DFT results

Formula; experiment; Method; E_form [eV per atom]
δ-Ni2Al3; formation enthalpy -67.5 kcal/mol (298 K); DFT-r2SCAN; -0.64